## indium gallium aluminum phosphide (InGaAl₄P₆) (space group P3m1), -3% (0001) biaxial strain, out-of-plane dimension fixed
r²SCAN results
remark: without LO-TO splitting
highest optical phonon frequency at Γ: 508 cm-1

## orthorhombic strontium zinc oxide (SrZn$_2$O$_3$) (space group Immm, #71)
GGA-PBEsol results
remark: without LO-TO splitting
highest optical phonon frequency at Γ: 581 cm-1